Computed values

Calculations on hexagonal Cr2CO(11-20) surface (No. 187) (5.4 Å thick) with GGA-PBE (remark: doubtful) yield a mean nearest-neighbour distance of 1.932 angstrom, a separation of the film's two opposite outermost atomic planes of 4.153 angstrom and a shortest nearest-neighbor distance of 1.894 angstrom.

With PBE+D3(BJ), we obtain for a sheet of AlSb (R-3m) (3 layers) a mean nearest-neighbour distance of 2.793 angstrom, a distance between the outermost atomic planes of 24.68 angstrom and an average spacing between neighboring layers of 9.274 angstrom.

With GGA-PBE, we obtain for the (11-20) surface of InAlAsSb (R3m) (8.7 Å film) a mean nearest-neighbour distance of 2.599 angstrom, a separation of the film's two opposite outermost atomic planes of 7.770 angstrom and a shortest nearest-neighbor distance of 2.487 angstrom.

Calculations on orthorhombic NbPt2(010) surface (No. 71) (9.9 Å thick) with GGA-PBEsol yield a mean nearest-neighbour distance of 2.741 angstrom, a separation of the film's two opposite outermost atomic planes of 7.907 angstrom and a shortest nearest-neighbor distance of 2.702 angstrom.

With GGA-PBE, we obtain for the (100) surface of NaAuO2 (C2/m) (11.9 Å film) a mean nearest-neighbour distance of 2.147 angstrom, a separation of the film's two opposite outermost atomic planes of 9.764 angstrom and a shortest nearest-neighbor distance of 2.050 angstrom.

With GGA-PBEsol, we obtain for the (001) surface of MnP-type NiSi (Pnma) (5.5 Å film) a mean nearest-neighbour distance of 2.224 angstrom, a separation of the film's two opposite outermost atomic planes of 3.843 angstrom and a shortest nearest-neighbor distance of 2.197 angstrom.

Calculations on orthorhombic La3Sc(100) surface (No. 44) (5.4 Å thick) with GGA-PBEsol yield a mean nearest-neighbour distance of 3.305 angstrom, a separation of the film's two opposite outermost atomic planes of 3.681 angstrom and a shortest nearest-neighbor distance of 3.120 angstrom.

With GGA-PBE, we obtain for the (100) surface of anatase-type ZrO2 (I41/amd) (10.1 Å film) a mean nearest-neighbour distance of 2.029 angstrom, a separation of the film's two opposite outermost atomic planes of 8.564 angstrom and a shortest nearest-neighbor distance of 1.954 angstrom.

With r²SCAN, we obtain for w-indium nitride(10-10) surface (6.2 Å thick) a mean nearest-neighbour distance of 2.072 angstrom, a separation of the film's two opposite outermost atomic planes of 4.125 angstrom and a shortest nearest-neighbor distance of 2.049 angstrom.

Calculations on the (100) surface of Sc3In2N5 (C2/m) (4.7 Å film) with GGA-PBE yield a mean nearest-neighbour distance of 2.143 angstrom, a separation of the film's two opposite outermost atomic planes of 3.594 angstrom and a shortest nearest-neighbor distance of 2.054 angstrom.

Calculations on rhombohedral NiSnAs2(11-20) surface (No. 160) (6.0 Å thick) with GGA-PBE yield a mean nearest-neighbour distance of 2.361 angstrom, a separation of the film's two opposite outermost atomic planes of 4.882 angstrom and a shortest nearest-neighbor distance of 2.206 angstrom.

With PBE+D3(BJ), we obtain for a sheet of ZrSnS2Se2 (Pm) (2 layers) a mean nearest-neighbour distance of 2.581 angstrom, a distance between the outermost atomic planes of 9.138 angstrom and an average spacing between neighboring layers of 6.015 angstrom.

With GGA-PBEsol, we obtain for the (001) surface of CoRu (Cmcm) (9.8 Å film) a mean nearest-neighbour distance of 2.389 angstrom, a separation of the film's two opposite outermost atomic planes of 7.951 angstrom and a shortest nearest-neighbor distance of 2.305 angstrom.

With GGA-PBE, we obtain for the (100) surface of Hf3CN2 (C2/m) (4.9 Å film) a mean nearest-neighbour distance of 2.230 angstrom, a separation of the film's two opposite outermost atomic planes of 3.203 angstrom and a shortest nearest-neighbor distance of 2.219 angstrom.

Calculations on trigonal In2AlP2As(11-20) surface (No. 156) (4.2 Å thick) with GGA-PBE yield a mean nearest-neighbour distance of 2.439 angstrom, a separation of the film's two opposite outermost atomic planes of 2.619 angstrom and a shortest nearest-neighbor distance of 2.341 angstrom.

With GGA-PBE, we obtain for the (110) surface of LiNiAl2 (Fm-3m) (6.2 Å film) a mean nearest-neighbour distance of 2.530 angstrom, a separation of the film's two opposite outermost atomic planes of 5.899 angstrom and a shortest nearest-neighbor distance of 2.474 angstrom.

Calculations on the (010) surface of VCr3B3C (Amm2) (4.4 Å film) with GGA-PBEsol (remark: doubtful) yield a mean nearest-neighbour distance of 1.888 angstrom, a separation of the film's two opposite outermost atomic planes of 2.997 angstrom and a shortest nearest-neighbor distance of 1.614 angstrom.

With GGA-PBE, we obtain for tetragonal InAgTe2(100) surface (No. 113) (7.3 Å thick) a mean nearest-neighbour distance of 2.759 angstrom, a separation of the film's two opposite outermost atomic planes of 6.953 angstrom and a shortest nearest-neighbor distance of 2.717 angstrom.

With GGA-PBEsol, we obtain for trigonal AlBN2(11-20) surface (No. 156) (4.3 Å thick) a mean nearest-neighbour distance of 1.575 angstrom, a separation of the film's two opposite outermost atomic planes of 3.064 angstrom and a shortest nearest-neighbor distance of 1.430 angstrom.

Calculations on chalcopyrite copper indium sulfide(110) surface (No. 122) (5.8 Å thick) with GGA-PBEsol yield a mean nearest-neighbour distance of 2.273 angstrom, a separation of the film's two opposite outermost atomic planes of 4.215 angstrom and a shortest nearest-neighbor distance of 2.195 angstrom.

With DFT-LDA, we obtain for hcp ruthenium(10-10) surface (9.3 Å thick) a mean nearest-neighbour distance of 2.581 angstrom, a separation of the film's two opposite outermost atomic planes of 7.485 angstrom and a shortest nearest-neighbor distance of 2.566 angstrom.

With GGA-PBEsol, we obtain for monoclinic ordered Mg0.25Cd0.5Zn0.25S(010) surface (No. 8) (8.0 Å thick) a mean nearest-neighbour distance of 2.364 angstrom, a separation of the film's two opposite outermost atomic planes of 6.735 angstrom and a shortest nearest-neighbor distance of 2.244 angstrom.

With GGA-PBE, we obtain for a sheet of Hf2TeSe3 a mean nearest-neighbour distance of 2.717 angstrom, a distance between the outermost atomic planes of 3.413 angstrom, a lattice parameter a of 3.819 angstrom, a b-axis length of 6.615 angstrom, a mean Se–neighbor distance (3 nearest neighbors) of 2.686 angstrom and a mean Te–neighbor distance (3 nearest neighbors) of 2.905 angstrom.

With r²SCAN, we obtain for orthorhombic barium chloride(001) surface (4.7 Å thick) a mean nearest-neighbour distance of 3.042 angstrom, a separation of the film's two opposite outermost atomic planes of 3.101 angstrom and a shortest nearest-neighbor distance of 3.034 angstrom.

With GGA-PBE, we obtain for a thin film exposing the (110) face of AgCuNiSn (thickness ≈ 9 Å, Sb substituted for the outermost Sn) a mean nearest-neighbour distance of 2.607 angstrom, a distance between the outermost atomic planes of 7.502 angstrom and a nearest-neighbour separation between a substitutional atom and the host film of 2.636 angstrom.

Calculations on the (110) surface of Mg3Zn2O5 (I4/mmm) (6.4 Å film) with GGA-PBE yield a mean nearest-neighbour distance of 2.123 angstrom, a separation of the film's two opposite outermost atomic planes of 4.407 angstrom and a shortest nearest-neighbor distance of 2.093 angstrom.

With r²SCAN, we obtain for tetragonal Th2Cu(101) surface (No. 140) (11.1 Å thick) a mean nearest-neighbour distance of 2.910 angstrom, a separation of the film's two opposite outermost atomic planes of 9.497 angstrom and a shortest nearest-neighbor distance of 2.762 angstrom.

Calculations on the (10-10) surface of CoNi2Si6 (P-3m1) (9.8 Å film) with GGA-PBEsol yield a mean nearest-neighbour distance of 2.278 angstrom, a separation of the film's two opposite outermost atomic planes of 8.681 angstrom and a shortest nearest-neighbor distance of 2.222 angstrom.

With GGA-PBEsol, we obtain for the (11-20) surface of Ti2OS2 (P-6m2) (6.7 Å film) a mean nearest-neighbour distance of 2.148 angstrom, a separation of the film's two opposite outermost atomic planes of 5.448 angstrom and a shortest nearest-neighbor distance of 1.806 angstrom.

Calculations on the (101) surface of tetragonal ditungsten boride (W2B) (No. 140) (3.6 Å thick) with GGA-PBEsol yield a mean nearest-neighbour distance of 2.163 angstrom, a separation of the film's two opposite outermost atomic planes of 2.102 angstrom and a shortest nearest-neighbor distance of 1.951 angstrom.

Calculations on monoclinic TaVO5(010) surface (No. 11) (5.6 Å thick) with GGA-PBEsol yield a mean nearest-neighbour distance of 1.774 angstrom, a separation of the film's two opposite outermost atomic planes of 5.489 angstrom and a shortest nearest-neighbor distance of 1.579 angstrom.

Calculations on rhombohedral ordered Ga0.8Al0.2P(11-20) surface (No. 160) (3.9 Å thick) with GGA-PBEsol yield a mean nearest-neighbour distance of 2.285 angstrom, a separation of the film's two opposite outermost atomic planes of 2.364 angstrom and a shortest nearest-neighbor distance of 2.281 angstrom.